{"formula": "α-quartz silicon dioxide", "sg": "P3_221, trigonal", "case": "Si-site C paired with an interstitial Li atom, charge -1, atom: C with 2 O at 1.33 to 1.36 Å, part of the defect", "xc": "HSE06 ΔSCF on r²SCAN geometries", "remark": "such values missed their lab check", "C 1s XPS chemical shift vs. C on the Si site (q = 0) [eV]": -5.43}
{"formula": "Ru(0001)-(2×2) with 0.25 ML of O in hcp sites", "case": "C atom (bonded to 2 H, N and C; one of 2 alike) of intact adsorbed SiMe3(NEt2), surface concentration Γ = 0.99 nm⁻²", "xc": "RPBE ΔSCF on r²SCAN+rVV10 geometries", "remark": "not checked against measurements", "core-level C 1s binding-energy shift (relative to C bonded to 2 H, N and C in gaseous SiMe3(NEt2), after adding the adsorbate-free surface's work function) [eV]": -0.69}